First-principles data

Ca8Mg2Ni (C2/m, no. 12)
functional: r²SCAN
single-crystal elastic constant C11: 31.2 GPa
single-crystal elastic constant C12: 17.6 GPa
single-crystal elastic constant C13: 16.4 GPa
single-crystal elastic constant C22: 40.0 GPa
single-crystal elastic constant C23: 13.1 GPa
single-crystal elastic constant C33: 39.1 GPa

La2CoNi3 (R-3m, no. 166)
functional: r²SCAN
single-crystal elastic constant C11: 127 GPa
single-crystal elastic constant C12: 70.5 GPa
single-crystal elastic constant C13: 77.5 GPa
single-crystal elastic constant C33: 139 GPa
single-crystal elastic constant C44: 19.0 GPa
single-crystal elastic constant C14: 0.8 GPa

Sr3Au2Sn2 (C2/m, no. 12)
functional: r²SCAN
single-crystal elastic constant C44: 29.1 GPa
single-crystal elastic constant C55: 25.1 GPa
single-crystal elastic constant C66: 15.3 GPa
single-crystal elastic constant C15: 4.0 GPa
single-crystal elastic constant C25: 7.4 GPa
single-crystal elastic constant C35: 7.5 GPa

TlSb3F18 (P-3, no. 147)
functional: r2SCAN+rVV10
single-crystal elastic constant C11: 33.3 GPa
single-crystal elastic constant C12: 15.4 GPa
single-crystal elastic constant C13: 12.7 GPa
single-crystal elastic constant C33: 45.9 GPa
single-crystal elastic constant C44: 12.1 GPa
single-crystal elastic constant C14: 0.1 GPa

ScAu6Zn6 (Immm)
functional: r²SCAN
single-crystal elastic constant C44: 34.2 GPa
single-crystal elastic constant C55: 20.7 GPa
single-crystal elastic constant C66: 18.1 GPa

MgMn6O12 (Cc, no. 9)
functional: r2SCAN+U
single-crystal elastic constant C11: 175 GPa
single-crystal elastic constant C12: 74.3 GPa
single-crystal elastic constant C13: 78.2 GPa
single-crystal elastic constant C22: 409 GPa
single-crystal elastic constant C23: 88.5 GPa
single-crystal elastic constant C33: 226 GPa

CsLiCeS3 (P2_1/m, no. 11)
functional: r2SCAN+rVV10
single-crystal elastic constant C44: 20.2 GPa
single-crystal elastic constant C55: 15.2 GPa
single-crystal elastic constant C66: 18.9 GPa
single-crystal elastic constant C15: 1.1 GPa
single-crystal elastic constant C25: 1.9 GPa
single-crystal elastic constant C35: 6.1 GPa

dicalcium aluminate (Ima2, no. 46)
functional: r²SCAN
single-crystal elastic constant C44: 73.5 GPa
single-crystal elastic constant C55: 97.3 GPa
single-crystal elastic constant C66: 108 GPa

Sc2MgRu (P4/mmm, no. 123)
functional: r²SCAN
single-crystal elastic constant C11: 190 GPa
single-crystal elastic constant C12: 30.7 GPa
single-crystal elastic constant C13: 50.4 GPa
single-crystal elastic constant C33: 74.3 GPa
single-crystal elastic constant C44: 54.6 GPa
single-crystal elastic constant C66: 22.1 GPa

BaSbS2F (P-1, no. 2)
functional: r2SCAN+rVV10
single-crystal elastic constant C24: 0.4 GPa
single-crystal elastic constant C25: 1.2 GPa
single-crystal elastic constant C26: 0.3 GPa
single-crystal elastic constant C34: 0.6 GPa
single-crystal elastic constant C35: 6.2 GPa
single-crystal elastic constant C36: 0.5 GPa

C20H20Br4I2N4 (P-1)
functional: r2SCAN+rVV10
single-crystal elastic constant C24: 10.0 GPa
single-crystal elastic constant C25: 3.0 GPa
single-crystal elastic constant C26: 2.8 GPa
single-crystal elastic constant C34: 2.0 GPa
single-crystal elastic constant C35: -3.8 GPa
single-crystal elastic constant C36: 1.7 GPa

Ba2ZnAs2 (Ibam, no. 72)
functional: r2SCAN+rVV10
single-crystal elastic constant C11: 78.1 GPa
single-crystal elastic constant C12: 26.1 GPa
single-crystal elastic constant C13: 24.6 GPa
single-crystal elastic constant C22: 86.9 GPa
single-crystal elastic constant C23: 17.3 GPa
single-crystal elastic constant C33: 87.5 GPa

Mo3CrB4 (Imm2, no. 44)
functional: r²SCAN
single-crystal elastic constant C44: 221 GPa
single-crystal elastic constant C55: 221 GPa
single-crystal elastic constant C66: 253 GPa

lithium zinc germanate (Pc, no. 7)
functional: r²SCAN
single-crystal elastic constant C11: 158 GPa
single-crystal elastic constant C12: 55.3 GPa
single-crystal elastic constant C13: 53.2 GPa
single-crystal elastic constant C22: 167 GPa
single-crystal elastic constant C23: 69.3 GPa
single-crystal elastic constant C33: 139 GPa

Y2PtCuAl4 (Amm2)
functional: r²SCAN
single-crystal elastic constant C11: 163 GPa
single-crystal elastic constant C12: 95.8 GPa
single-crystal elastic constant C13: 37.7 GPa
single-crystal elastic constant C22: 197 GPa
single-crystal elastic constant C23: 69.0 GPa
single-crystal elastic constant C33: 155 GPa

Ru3Al2Sn (P4/mmm, no. 123)
functional: r²SCAN
single-crystal elastic constant C11: 344 GPa
single-crystal elastic constant C12: 152 GPa
single-crystal elastic constant C13: 146 GPa
single-crystal elastic constant C33: 364 GPa
single-crystal elastic constant C44: 119 GPa
single-crystal elastic constant C66: 119 GPa

Au2In2Bi (Cmc2_1, no. 36)
functional: r²SCAN
remark: elastically unstable
single-crystal elastic constant C44: -1.9 GPa
single-crystal elastic constant C55: 25.6 GPa
single-crystal elastic constant C66: 30.4 GPa

Hf3Zr3NbN8 (R-3m)
functional: r²SCAN
single-crystal elastic constant C11: 465 GPa
single-crystal elastic constant C12: 132 GPa
single-crystal elastic constant C13: 146 GPa
single-crystal elastic constant C33: 437 GPa
single-crystal elastic constant C44: 186 GPa
single-crystal elastic constant C14: -27.3 GPa

Au2GeTe2 (P2_1/c, no. 14)
functional: r2SCAN+rVV10
single-crystal elastic constant C44: 19.5 GPa
single-crystal elastic constant C55: 4.6 GPa
single-crystal elastic constant C66: 5.7 GPa
single-crystal elastic constant C15: -4.8 GPa
single-crystal elastic constant C25: -0.7 GPa
single-crystal elastic constant C35: -2.0 GPa

alpha-potassium tetrabromozincate
functional: r2SCAN+rVV10
single-crystal elastic constant C11: 23.1 GPa
single-crystal elastic constant C12: 7.9 GPa
single-crystal elastic constant C13: 12.3 GPa
single-crystal elastic constant C22: 24.7 GPa
single-crystal elastic constant C23: 7.2 GPa
single-crystal elastic constant C33: 27.8 GPa

La3NiIr2Sn3 (P-62m, no. 189)
functional: r²SCAN
single-crystal elastic constant C11: 156 GPa
single-crystal elastic constant C12: 67.4 GPa
single-crystal elastic constant C13: 77.3 GPa
single-crystal elastic constant C33: 166 GPa
single-crystal elastic constant C44: 50.3 GPa

Cu(NH3)2Br (C2/c, no. 15)
functional: r2SCAN+rVV10
single-crystal elastic constant C46: -0.8 GPa

GaIrS (Pmn2_1, no. 31)
functional: r²SCAN
single-crystal elastic constant C44: 119 GPa
single-crystal elastic constant C55: 59.8 GPa
single-crystal elastic constant C66: 96.0 GPa

YCu8In3 (R3m)
functional: r²SCAN
single-crystal elastic constant C11: 188 GPa
single-crystal elastic constant C12: 85.7 GPa
single-crystal elastic constant C13: 74.6 GPa
single-crystal elastic constant C33: 198 GPa
single-crystal elastic constant C44: 49.2 GPa
single-crystal elastic constant C14: -6.3 GPa

Sr3Mg4Au4 (Immm, no. 71)
functional: r²SCAN
single-crystal elastic constant C44: 16.5 GPa
single-crystal elastic constant C55: 15.9 GPa
single-crystal elastic constant C66: 38.8 GPa

Ca2Fe3O8 (P-1, no. 2)
functional: r2SCAN+U
single-crystal elastic constant C45: -2.9 GPa
single-crystal elastic constant C46: 4.1 GPa
single-crystal elastic constant C56: -4.8 GPa

SmAuAl (Pnma, no. 62)
functional: r²SCAN
single-crystal elastic constant C44: 64.6 GPa
single-crystal elastic constant C55: 37.8 GPa
single-crystal elastic constant C66: 42.4 GPa

Ho5Ir2 (C2/c, no. 15)
functional: r²SCAN
single-crystal elastic constant C46: -5.4 GPa

TiZnSn (Amm2, no. 38)
functional: r²SCAN
single-crystal elastic constant C11: 158 GPa
single-crystal elastic constant C12: 79.5 GPa
single-crystal elastic constant C13: 69.1 GPa
single-crystal elastic constant C22: 172 GPa
single-crystal elastic constant C23: 65.5 GPa
single-crystal elastic constant C33: 158 GPa

C4H6CdN8S2 (P2_1/c, no. 14)
functional: r2SCAN+rVV10
single-crystal elastic constant C44: 15.6 GPa
single-crystal elastic constant C55: 11.6 GPa
single-crystal elastic constant C66: 13.1 GPa
single-crystal elastic constant C15: -4.1 GPa
single-crystal elastic constant C25: 1.9 GPa
single-crystal elastic constant C35: -2.9 GPa

Sr2(CN2)I2 (C2/m, no. 12)
functional: r2SCAN+rVV10
single-crystal elastic constant C44: 9.9 GPa
single-crystal elastic constant C55: 21.0 GPa
single-crystal elastic constant C66: 6.1 GPa
single-crystal elastic constant C15: -3.2 GPa
single-crystal elastic constant C25: -3.0 GPa
single-crystal elastic constant C35: -0.3 GPa

SrB2Se4 (Cc, no. 9)
functional: r²SCAN
single-crystal elastic constant C44: 25.1 GPa
single-crystal elastic constant C55: 18.6 GPa
single-crystal elastic constant C66: 13.0 GPa
single-crystal elastic constant C15: -2.9 GPa
single-crystal elastic constant C25: -2.1 GPa
single-crystal elastic constant C35: -17.6 GPa